Relaxed structures from a DFT study of a Ge dangling bond (backed by three Ge) near the interface of GeO2 on Ge(001)

They can include metastable forms and reference structures, such as a clean host or a free molecule. Learned potentials proposed many of the starting structures, and made any amorphous part.

A reaction's end (Ge124H6O63, charge -1, net moment 1 μB), relaxed in r2SCAN:
193
Lattice="11.3532 0 0 0 11.3532 0 0.4811 -0.3806 28.5721" pbc="T T T"
O 1.365 0.924 0.031
O 5.039 4.804 0.135
O 5.769 0.566 0.555
O 3.173 2.825 0.836
O 8.615 8.21 0.796
H 11.173 5.385 0.996
H 2.983 8.358 1.013
Ge 1.821 7.224 1.206
Ge 4.355 9.629 1.238
Ge 7.192 1.358 1.33
Ge 9.771 9.475 1.326
Ge 2.046 1.608 1.517
Ge 4.295 4.017 1.54
Ge 10.21 4.324 1.532
Ge 7.469 7.141 1.713
Ge 0.205 8.409 2.667
Ge 8.626 11.203 2.663
Ge 0.227 2.735 2.771
Ge 2.961 5.632 2.756
Ge 3.202 11.195 2.782
Ge 5.933 2.794 2.866
Ge 5.802 8.486 2.87
Ge 8.783 5.595 3.025
Ge 10.099 1.27 4.106
Ge 1.596 9.886 4.13
Ge 1.584 4.199 4.22
Ge 4.427 6.984 4.222
Ge 7.27 9.878 4.243
Ge 4.522 1.307 4.251
Ge 7.297 4.179 4.329
Ge 10.245 7.053 4.287
Ge 8.742 2.702 5.619
Ge 3.062 2.773 5.595
Ge 2.998 8.44 5.585
Ge 8.746 8.477 5.621
Ge 0.16 11.257 5.581
Ge 5.91 -0.071 5.701
Ge 0.242 5.601 5.702
Ge 5.837 5.588 5.68
Ge 1.599 1.344 6.984
Ge 10.137 4.155 7.047
Ge 7.298 7.042 7.021
Ge 4.439 9.839 7.032
Ge 7.333 1.335 7.099
Ge 4.444 4.159 7.092
Ge 1.651 7.025 7.091
Ge 10.133 9.869 7.078
Ge 3.014 -0.072 8.411
Ge 8.702 5.603 8.421
Ge 8.729 -0.078 8.52
Ge 0.218 2.748 8.456
Ge 5.89 2.749 8.481
Ge 3.054 5.601 8.509
Ge 0.201 8.433 8.474
Ge 5.878 8.436 8.458
Ge 4.43 1.325 9.857
Ge 10.168 1.344 9.911
Ge 1.616 4.164 9.907
Ge 7.304 4.204 9.862
Ge 4.487 7.019 9.911
Ge 10.111 7.001 9.872
Ge 1.635 9.857 9.86
Ge 7.277 9.853 9.911
Ge 0.239 -0.103 11.298
Ge 5.808 -0.091 11.293
Ge 3.053 2.74 11.315
Ge 8.745 2.818 11.265
Ge 5.889 5.577 11.315
Ge 11.529 5.59 11.294
Ge 8.7 8.416 11.309
Ge 3.062 8.47 11.291
Ge 7.235 1.421 12.582
Ge 1.666 1.28 12.739
Ge 4.457 4.176 12.75
Ge 1.618 7.034 12.656
Ge 7.274 6.998 12.743
Ge 10.163 9.831 12.698
Ge 10.138 4.187 12.764
Ge 4.419 9.866 12.796
Ge 8.655 -0.011 13.892
Ge 0.253 2.709 14.096
Ge 2.995 5.624 14.096
Ge 0.26 8.408 14.149
Ge 5.887 2.745 14.155
Ge 8.716 5.633 14.178
Ge 5.818 8.393 14.162
Ge 3.028 -0.088 14.302
Ge 7.346 9.886 15.327
Ge 10.095 1.266 15.375
Ge 1.66 4.141 15.509
Ge 7.29 4.194 15.575
Ge 4.304 7.04 15.627
Ge 10.211 6.984 15.594
Ge 4.563 1.29 15.675
Ge 1.584 9.802 15.749
Ge 9.193 8.968 16.588
Ge 10.912 10.79 16.741
Ge 8.972 2.897 16.782
Ge 6.053 -0.216 16.924
Ge 3.374 3.062 16.925
Ge 11.382 5.273 16.914
Ge 5.666 5.478 16.894
O 10.142 4.082 17.342
Ge 2.968 8.403 17.282
O 4.508 4.291 17.56
H 6.932 0.607 17.861
O 6.424 6.441 18.194
O 8.409 8.857 18.195
O 8.454 2.155 18.318
H 0.609 5.624 18.264
O 10.801 0.191 18.367
O 2.564 2.461 18.387
Ge 4.711 9.724 18.391
O 2.114 7.428 18.584
O 10.678 7.5 19.324
O 3.94 11.073 19.253
O 6.702 3.878 19.548
O 1.111 9.742 19.644
Ge 9.203 8.407 19.68
O 5.512 8.747 19.654
Ge 8.213 3.001 19.815
Ge 6.368 7.226 19.758
Ge 0.962 8.005 19.782
Ge 11.087 10.795 19.908
Ge 2.604 2.962 20.056
O 9.591 3.996 20.18
O 3.809 4.198 20.32
O 1.087 3.727 20.417
O 7.967 7.477 20.471
O 9.737 9.846 20.534
Ge 5.485 4.408 20.712
Ge 3.946 0.214 20.914
O 5.65 6.132 20.94
O 11.535 0.712 20.978
O 2.874 1.575 21.079
O 8.007 1.889 21.146
Ge 10.937 3.874 21.282
O 5.58 0.659 21.35
O 1.226 7.611 21.467
O 3.444 10.22 21.896
O 10.874 5.427 22.024
Ge 6.541 1.899 22.107
O 5.853 3.512 22.172
O 10.679 2.732 22.571
O 5.628 8.414 22.578
Ge 11.235 1.08 22.658
Ge 0.394 6.726 22.743
O 10.038 -0.018 23.233
Ge 4.36 9.488 23.186
O 7.654 6.416 23.635
O 10.409 7.54 23.578
O 1.284 0.945 23.694
O 6.932 1.526 23.748
O 3.4 2.799 23.662
O 1.671 6.217 23.825
Ge 6.068 7.165 23.754
O 4.632 6.12 23.932
H 3.925 3.492 24.08
O 3.177 8.599 24.117
O 4.964 10.819 24.147
Ge 9.188 6.687 24.541
Ge 3.137 6.897 24.526
O 7.868 10.339 24.548
Ge 6.509 0.086 24.637
Ge 2.072 2.204 24.622
O 0.928 3.503 24.835
Ge 9.456 -0.285 24.869
O 9.942 5.16 24.96
O 5.996 8.191 25.184
O 10.379 9.775 25.563
H 9.405 0.973 25.709
Ge 11.112 4.239 25.886
O 8.709 7.559 25.991
O 2.72 1.547 26.104
O 3.001 6.586 26.241
O 6.4 0.645 26.288
O 1.617 10.247 26.421
Ge 7.083 7.975 26.525
O 10.273 2.944 26.726
O 11.777 7.728 26.746
Ge 11.482 9.439 26.847
Ge 2.633 0.124 27.105
O 0.659 5.076 27.128
Ge 1.601 6.552 27.339
O 6.378 6.606 27.332
O 4.181 10.684 27.341
O 6.974 9.455 27.451
Ge 5.917 10.88 27.539
O 8.151 4.399 27.692
Ge 9.35 3.213 28.214
O 10.83 9.879 28.41
O 8.563 1.658 28.524
Ge 6.961 5.427 28.501

A reaction's end (Ge124H6O63, charge -1, net moment 1 μB), relaxed in r2SCAN:
193
Lattice="11.3532 0 0 0 11.3532 0 0.4811 -0.3806 28.5721" pbc="T T T"
O 5.037 4.761 0.099
O 5.761 0.569 0.578
O 3.155 2.794 0.826
O 8.577 8.189 0.771
Ge 3.729 9.371 0.872
H 11.17 5.37 1.003
Ge 2.006 7.473 1.204
Ge 7.188 1.366 1.316
Ge 9.755 9.44 1.309
Ge 1.998 1.598 1.495
Ge 4.269 4.005 1.512
Ge 10.22 4.295 1.521
Ge 7.528 7.035 1.688
H 5.206 8.942 1.68
Ge 0.191 8.374 2.642
Ge 8.629 11.198 2.622
Ge 2.924 5.656 2.681
Ge 3.103 11.103 2.679
Ge 0.211 2.717 2.774
Ge 5.904 2.78 2.845
Ge 8.808 5.526 3.04
Ge 5.934 8.281 3.007
Ge 10.077 1.255 4.101
Ge 1.522 9.877 4.124
Ge 4.482 1.227 4.154
Ge 1.57 4.203 4.187
Ge 4.348 6.917 4.244
Ge 7.283 9.905 4.23
Ge 7.262 4.156 4.322
Ge 10.236 7.031 4.278
Ge 3.043 2.729 5.526
Ge 8.718 2.688 5.612
Ge 2.955 8.443 5.576
Ge 8.729 8.454 5.605
Ge 0.129 11.249 5.586
Ge 0.229 5.582 5.697
Ge 5.816 5.568 5.685
Ge 5.867 11.268 5.675
Ge 1.582 1.338 6.965
Ge 10.118 4.138 7.04
Ge 7.277 7.033 7.014
Ge 4.416 9.818 7.023
Ge 7.301 1.316 7.079
Ge 4.411 4.112 7.061
Ge 1.629 7.01 7.086
Ge 10.106 9.853 7.075
Ge 3.001 -0.077 8.393
Ge 0.204 2.74 8.445
Ge 8.69 5.596 8.41
Ge 8.699 -0.092 8.509
Ge 5.87 2.734 8.468
Ge 3.037 5.576 8.489
Ge 0.182 8.421 8.47
Ge 5.861 8.429 8.451
Ge 7.286 4.195 9.847
Ge 1.621 9.852 9.847
Ge 4.413 1.315 9.851
Ge 10.149 1.331 9.896
Ge 1.599 4.153 9.902
Ge 4.47 6.999 9.895
Ge 10.094 6.992 9.871
Ge 7.256 9.843 9.912
Ge 0.227 -0.108 11.287
Ge 5.798 -0.093 11.291
Ge 3.043 2.737 11.31
Ge 8.733 2.812 11.251
Ge 5.878 5.57 11.306
Ge 11.518 5.586 11.288
Ge 8.69 8.414 11.307
Ge 3.051 8.461 11.273
Ge 7.226 1.419 12.579
Ge 1.611 7.031 12.648
Ge 1.655 1.276 12.733
Ge 4.45 4.171 12.748
Ge 7.263 6.993 12.737
Ge 10.156 9.828 12.695
Ge 10.127 4.181 12.755
Ge 4.406 9.858 12.787
Ge 8.654 -0.006 13.884
Ge 0.247 2.71 14.091
Ge 2.993 5.627 14.089
Ge 0.262 8.411 14.143
Ge 5.885 2.748 14.156
Ge 8.709 5.631 14.173
Ge 5.811 8.392 14.158
Ge 3.025 -0.088 14.298
Ge 7.347 9.888 15.316
Ge 10.09 1.27 15.375
Ge 1.658 4.143 15.501
Ge 7.288 4.195 15.581
Ge 4.297 7.041 15.629
Ge 10.21 6.986 15.584
Ge 4.559 1.294 15.677
Ge 1.583 9.802 15.749
Ge 9.192 8.969 16.582
Ge 10.91 10.792 16.738
Ge 8.979 2.907 16.788
Ge 6.061 -0.21 16.915
Ge 3.371 3.071 16.928
Ge 11.386 5.283 16.906
Ge 5.663 5.482 16.897
Ge 2.974 8.417 17.287
O 10.151 4.091 17.352
O 4.508 4.296 17.569
H 6.94 0.614 17.853
H 0.621 5.65 18.248
O 6.42 6.445 18.198
O 8.412 8.85 18.191
O 8.469 2.167 18.329
O 10.805 0.195 18.364
O 2.548 2.485 18.392
Ge 4.727 9.73 18.39
O 2.121 7.459 18.605
O 3.963 11.088 19.248
O 10.691 7.519 19.339
O 6.711 3.885 19.56
Ge 9.206 8.414 19.68
O 5.523 8.756 19.661
O 1.113 9.77 19.691
Ge 8.226 3.014 19.824
Ge 6.373 7.232 19.761
Ge 0.971 8.031 19.805
Ge 11.073 10.813 19.914
Ge 2.601 2.968 20.065
O 9.597 4.017 20.193
O 3.821 4.187 20.339
O 1.099 3.753 20.452
O 7.974 7.478 20.471
O 9.723 9.862 20.533
Ge 5.495 4.415 20.723
Ge 3.953 0.225 20.908
O 5.651 6.141 20.945
O 11.482 0.751 20.979
O 2.851 1.562 21.069
O 8.019 1.902 21.158
Ge 10.941 3.903 21.299
O 5.578 0.687 21.359
O 1.238 7.624 21.487
O 3.469 10.222 21.888
Ge 6.553 1.914 22.117
O 10.873 5.453 22.051
O 5.871 3.529 22.19
O 10.676 2.771 22.597
O 5.663 8.421 22.597
Ge 11.201 1.11 22.662
Ge 0.408 6.745 22.767
O 9.993 0.025 23.245
Ge 4.38 9.491 23.18
O 3.394 2.796 23.624
O 10.427 7.565 23.607
O 1.247 0.961 23.704
O 7.68 6.429 23.691
O 6.95 1.522 23.755
O 1.685 6.232 23.85
Ge 6.089 7.176 23.783
O 4.649 6.135 23.949
H 3.9 3.521 24.011
O 3.191 8.611 24.108
O 4.975 10.818 24.155
Ge 3.154 6.915 24.543
Ge 6.515 0.089 24.647
Ge 2.071 2.219 24.601
Ge 9.217 6.722 24.591
O 7.879 10.344 24.614
Ge 9.471 -0.272 24.895
O 0.967 3.54 24.859
O 9.996 5.217 25.04
O 6.001 8.206 25.21
O 10.447 9.795 25.529
H 9.432 0.97 25.759
Ge 11.179 4.284 25.939
O 8.719 7.613 26.028
O 2.754 1.521 26.052
O 6.367 0.66 26.294
O 3.038 6.646 26.264
O 1.669 10.182 26.475
Ge 7.081 7.99 26.556
O 10.33 2.97 26.744
O 11.779 7.706 26.776
Ge 11.492 9.418 26.851
Ge 2.607 0.147 27.101
O 0.765 5.085 27.178
O 6.385 6.601 27.341
Ge 1.663 6.597 27.4
O 6.907 9.446 27.514
O 4.16 10.733 27.461
Ge 5.917 10.913 27.565
O 8.153 4.377 27.659
Ge 9.357 3.203 28.205
O 10.795 9.865 28.393
O 8.56 1.649 28.497
Ge 6.956 5.385 28.475
O 1.77 0.609 28.557

A reaction's end (Ge124H6O63, charge -1, net moment 1 μB), relaxed in r2SCAN:
193
Lattice="11.3532 0 0 0 11.3532 0 0.4811 -0.3806 28.5721" pbc="T T T"
O 4.999 4.813 0.122
H 4.365 9.273 0.08
O 5.765 0.551 0.579
O 3.156 2.812 0.827
O 8.572 8.204 0.787
H 11.13 5.394 1.007
Ge 7.191 1.348 1.312
Ge 2.021 7.418 1.261
Ge 9.759 9.444 1.318
Ge 1.973 1.631 1.465
Ge 4.268 4.016 1.53
Ge 10.169 4.33 1.534
Ge 3.855 9.143 1.5
Ge 7.448 7.096 1.679
Ge 8.6 11.174 2.644
Ge 0.198 8.374 2.659
Ge 3.073 11.164 2.709
Ge 0.177 2.733 2.766
Ge 5.91 2.774 2.84
Ge 2.927 5.625 2.754
Ge 5.734 8.349 2.865
Ge 8.744 5.578 3.033
Ge 10.066 1.241 4.096
Ge 1.527 9.867 4.148
Ge 4.487 1.244 4.173
Ge 1.549 4.181 4.205
Ge 7.19 9.847 4.179
Ge 7.259 4.152 4.326
Ge 4.395 6.892 4.281
Ge 10.218 7.033 4.274
Ge 3.029 2.721 5.542
Ge 8.716 2.678 5.606
Ge 2.966 8.414 5.581
Ge 8.684 8.453 5.574
Ge 0.122 11.246 5.592
Ge 5.819 5.537 5.719
Ge 0.207 5.576 5.696
Ge 5.863 11.249 5.668
Ge 1.574 1.326 6.977
Ge 10.108 4.13 7.04
Ge 7.276 7.02 7.019
Ge 4.407 9.814 7.023
Ge 7.294 1.304 7.07
Ge 4.399 4.096 7.08
Ge 1.614 7 7.084
Ge 10.075 9.839 7.052
Ge 2.988 -0.092 8.402
Ge 0.196 2.732 8.447
Ge 8.682 5.584 8.416
Ge 5.851 8.416 8.449
Ge 8.695 -0.099 8.502
Ge 5.861 2.715 8.471
Ge 3.026 5.572 8.492
Ge 0.161 8.415 8.456
Ge 7.276 4.182 9.848
Ge 1.603 9.838 9.844
Ge 4.406 1.299 9.854
Ge 10.14 1.324 9.895
Ge 1.591 4.146 9.901
Ge 4.46 6.993 9.897
Ge 10.089 6.981 9.868
Ge 7.25 9.833 9.902
Ge 0.217 -0.117 11.285
Ge 5.793 -0.106 11.292
Ge 3.035 2.726 11.308
Ge 8.726 2.805 11.253
Ge 5.867 5.559 11.303
Ge 11.514 5.579 11.291
Ge 8.68 8.402 11.303
Ge 3.04 8.455 11.273
Ge 7.22 1.41 12.578
Ge 1.605 7.023 12.65
Ge 1.645 1.267 12.73
Ge 4.44 4.162 12.745
Ge 7.254 6.982 12.734
Ge 10.147 9.818 12.689
Ge 10.121 4.174 12.755
Ge 4.399 9.85 12.787
Ge 8.647 -0.018 13.885
Ge 0.24 2.703 14.09
Ge 2.986 5.618 14.091
Ge 0.249 8.401 14.139
Ge 5.875 2.738 14.152
Ge 8.703 5.623 14.171
Ge 5.806 8.384 14.155
Ge 3.018 -0.093 14.291
Ge 7.34 9.877 15.316
Ge 10.085 1.26 15.372
Ge 1.651 4.134 15.503
Ge 7.281 4.185 15.574
Ge 4.295 7.034 15.625
Ge 10.2 6.979 15.585
Ge 4.547 1.286 15.672
Ge 1.576 9.795 15.736
Ge 9.188 8.966 16.582
Ge 10.908 10.787 16.737
Ge 8.969 2.894 16.783
Ge 6.053 -0.214 16.906
Ge 3.365 3.065 16.93
Ge 11.377 5.275 16.905
Ge 5.662 5.478 16.893
O 10.134 4.088 17.336
Ge 2.969 8.411 17.282
O 4.508 4.288 17.561
H 6.935 0.614 17.837
O 6.419 6.447 18.19
O 8.412 8.857 18.192
O 8.469 2.157 18.327
H 0.608 5.633 18.252
O 10.814 0.19 18.362
O 2.541 2.489 18.397
Ge 4.722 9.73 18.385
O 2.115 7.446 18.591
O 3.967 11.091 19.243
O 10.689 7.518 19.33
O 6.736 3.895 19.558
Ge 9.209 8.419 19.679
O 5.521 8.754 19.651
O 1.12 9.76 19.681
Ge 8.245 3.012 19.822
Ge 6.376 7.233 19.754
Ge 0.971 8.021 19.798
Ge 11.087 10.81 19.913
Ge 2.616 2.971 20.07
O 9.628 4.003 20.179
O 3.844 4.184 20.323
O 1.125 3.765 20.475
O 7.976 7.481 20.466
O 9.733 9.862 20.532
Ge 5.513 4.415 20.721
Ge 3.971 0.227 20.905
O 5.661 6.141 20.941
O 11.507 0.746 20.975
O 2.873 1.566 21.071
O 8.039 1.905 21.158
O 5.6 0.693 21.341
Ge 10.955 3.897 21.307
O 1.243 7.608 21.475
O 3.491 10.223 21.882
Ge 6.571 1.914 22.115
O 10.872 5.445 22.062
O 5.889 3.529 22.186
O 10.685 2.756 22.595
O 5.683 8.422 22.576
Ge 11.233 1.102 22.662
Ge 0.419 6.737 22.767
O 10.042 0.002 23.248
Ge 4.406 9.493 23.172
O 3.401 2.834 23.621
O 10.447 7.566 23.609
O 1.289 0.97 23.69
O 7.703 6.43 23.677
O 6.965 1.527 23.752
O 1.707 6.227 23.838
Ge 6.112 7.176 23.762
O 4.672 6.134 23.927
H 3.922 3.54 24.023
O 3.212 8.609 24.091
O 4.999 10.825 24.141
Ge 3.179 6.914 24.524
Ge 6.537 0.094 24.648
Ge 2.095 2.227 24.604
Ge 9.233 6.722 24.59
O 7.9 10.351 24.599
Ge 9.494 -0.276 24.895
O 0.966 3.527 24.869
O 10.016 5.223 25.051
O 6.018 8.216 25.181
O 10.436 9.782 25.56
H 9.459 0.977 25.743
O 2.794 1.524 26.041
Ge 11.197 4.289 25.955
O 8.726 7.61 26.024
O 3.071 6.644 26.245
O 6.395 0.664 26.295
O 1.664 10.217 26.442
Ge 7.085 7.995 26.537
O 10.335 2.987 26.764
O 0.463 7.719 26.791
Ge 11.514 9.43 26.862
Ge 2.64 0.144 27.09
O 0.798 5.095 27.182
O 6.383 6.597 27.299
Ge 1.708 6.606 27.392
O 4.178 10.734 27.439
O 6.918 9.453 27.488
Ge 5.916 10.915 27.558
O 8.106 4.348 27.651
Ge 9.337 3.21 28.208
O 10.826 9.866 28.413
O 1.777 0.628 28.527
O 8.573 1.639 28.505
Ge 6.941 5.4 28.461

A reaction's end (Ge124H6O63, charge -1, net moment 1 μB), relaxed in r2SCAN:
193
Lattice="11.3532 0 0 0 11.3532 0 0.4811 -0.3806 28.5721" pbc="T T T"
O 1.344 0.937 0.043
O 5.007 4.857 0.123
O 5.786 0.566 0.592
O 3.153 2.863 0.798
O 8.592 8.212 0.801
Ge 4.118 8.849 0.776
H 11.128 5.442 1.007
Ge 2.073 7.423 1.21
Ge 7.207 1.361 1.331
Ge 9.767 9.47 1.301
Ge 1.982 1.711 1.502
Ge 4.27 4.053 1.52
Ge 10.166 4.383 1.535
H 3.63 10.312 1.578
Ge 7.446 7.134 1.709
Ge 0.243 8.399 2.6
Ge 2.912 5.643 2.74
Ge 5.663 8.418 2.746
Ge 8.609 11.184 2.655
Ge 3.082 -0.004 2.829
Ge 0.163 2.789 2.761
Ge 5.927 2.822 2.83
Ge 8.755 5.619 3.038
Ge 10.081 1.268 4.084
Ge 7.157 9.85 4.137
Ge 1.565 9.877 4.111
Ge 4.532 1.361 4.249
Ge 1.553 4.211 4.212
Ge 4.412 6.935 4.219
Ge 7.278 4.187 4.322
Ge 10.242 7.085 4.252
Ge 8.723 2.699 5.602
Ge 3.032 2.787 5.586
Ge 2.991 8.432 5.559
Ge 8.678 8.483 5.551
Ge 0.145 11.257 5.562
Ge 0.212 5.619 5.688
Ge 5.809 5.569 5.692
Ge 5.885 11.275 5.668
Ge 1.581 1.343 6.965
Ge 10.115 4.16 7.027
Ge 7.277 7.043 6.995
Ge 4.414 9.842 7.011
Ge 10.079 9.87 7.03
Ge 7.306 1.329 7.071
Ge 4.406 4.156 7.103
Ge 1.627 7.038 7.074
Ge 2.988 -0.077 8.397
Ge 0.196 2.75 8.436
Ge 8.676 5.602 8.404
Ge 0.153 8.437 8.44
Ge 5.854 8.438 8.438
Ge 8.7 -0.077 8.499
Ge 5.859 2.737 8.467
Ge 3.024 5.617 8.507
Ge 4.405 1.316 9.847
Ge 7.277 4.198 9.843
Ge 1.597 9.854 9.836
Ge 10.143 1.344 9.889
Ge 1.591 4.166 9.892
Ge 4.462 7.027 9.903
Ge 10.086 6.999 9.855
Ge 7.253 9.852 9.893
Ge 0.211 -0.103 11.281
Ge 5.786 -0.096 11.285
Ge 3.028 2.739 11.301
Ge 8.72 2.814 11.25
Ge 5.863 5.573 11.3
Ge 11.503 5.587 11.282
Ge 8.674 8.411 11.295
Ge 3.03 8.472 11.275
Ge 7.216 1.415 12.572
Ge 1.598 7.03 12.642
Ge 1.64 1.279 12.724
Ge 4.434 4.171 12.737
Ge 7.25 6.992 12.73
Ge 10.14 9.828 12.682
Ge 10.115 4.184 12.752
Ge 4.393 9.863 12.786
Ge 8.636 -0.017 13.885
Ge 5.865 2.741 14.144
Ge 11.581 2.705 14.088
Ge 2.975 5.62 14.087
Ge 0.239 8.405 14.134
Ge 8.691 5.625 14.168
Ge 5.794 8.389 14.152
Ge 3.003 -0.091 14.285
Ge 7.328 9.879 15.318
Ge 10.075 1.26 15.372
Ge 1.64 4.134 15.5
Ge 7.27 4.184 15.569
Ge 4.285 7.034 15.621
Ge 10.191 6.981 15.577
Ge 4.539 1.284 15.659
Ge 1.565 9.796 15.736
Ge 9.176 8.963 16.582
Ge 10.896 10.785 16.738
Ge 8.955 2.892 16.781
Ge 6.036 -0.217 16.908
Ge 3.355 3.053 16.921
Ge 11.364 5.274 16.9
Ge 5.649 5.472 16.889
O 10.117 4.092 17.328
Ge 2.957 8.405 17.282
O 4.495 4.279 17.549
H 6.916 0.621 17.832
H 0.594 5.631 18.248
O 6.409 6.437 18.186
O 8.407 8.845 18.194
O 8.463 2.153 18.325
O 10.798 0.179 18.366
O 2.554 2.454 18.389
Ge 4.712 9.72 18.389
O 2.106 7.432 18.584
O 10.684 7.501 19.336
O 3.955 11.073 19.256
O 6.734 3.887 19.56
O 5.513 8.74 19.649
Ge 9.203 8.402 19.681
O 1.111 9.745 19.666
Ge 8.243 3.004 19.825
Ge 6.366 7.216 19.755
Ge 0.967 8.007 19.797
Ge 11.08 10.795 19.916
Ge 2.619 2.947 20.061
O 9.627 3.994 20.179
O 3.842 4.163 20.316
O 1.119 3.74 20.435
O 7.967 7.464 20.463
O 9.727 9.845 20.534
Ge 5.509 4.398 20.724
Ge 3.973 0.212 20.918
O 5.647 6.126 20.937
O 11.514 0.721 20.982
O 2.873 1.553 21.078
O 8.04 1.896 21.16
O 5.604 0.681 21.335
Ge 10.966 3.885 21.294
O 1.255 7.604 21.473
O 3.496 10.21 21.898
O 10.901 5.435 22.043
Ge 6.574 1.897 22.12
O 5.884 3.51 22.188
O 10.71 2.751 22.588
O 5.685 8.404 22.594
Ge 11.234 1.09 22.666
Ge 0.439 6.723 22.764
O 10.009 0.026 23.245
Ge 4.412 9.481 23.189
O 10.462 7.547 23.599
O 1.277 0.931 23.709
O 3.421 2.752 23.679
O 7.711 6.425 23.7
O 6.978 1.508 23.754
O 1.726 6.215 23.835
Ge 6.122 7.178 23.799
O 4.686 6.135 23.977
H 3.938 3.458 24.086
O 3.22 8.604 24.116
O 5.017 10.819 24.142
Ge 2.087 2.173 24.643
Ge 9.253 6.715 24.594
Ge 3.182 6.908 24.553
O 7.921 10.335 24.626
Ge 6.555 0.078 24.661
Ge 9.518 -0.29 24.904
O 0.969 3.491 24.873
O 10.029 5.21 25.049
O 6.05 8.24 25.202
O 10.535 9.788 25.496
H 9.486 0.944 25.78
Ge 11.2 4.263 25.954
O 8.775 7.642 26.012
O 2.74 1.476 26.104
O 6.408 0.653 26.305
O 3.046 6.64 26.27
Ge 7.135 8.009 26.544
O 1.717 10.128 26.534
O 10.333 2.97 26.769
O 11.78 7.681 26.843
Ge 11.516 9.399 26.866
Ge 2.659 0.091 27.155
O 0.8 5.056 27.183
O 6.454 6.58 27.262
Ge 1.687 6.572 27.425
O 6.988 9.462 27.511
O 4.218 10.694 27.453
Ge 5.953 10.903 27.578
O 8.111 4.338 27.666
Ge 9.35 3.215 28.221
O 10.757 9.89 28.367
O 8.6 1.641 28.529
Ge 6.973 5.417 28.478
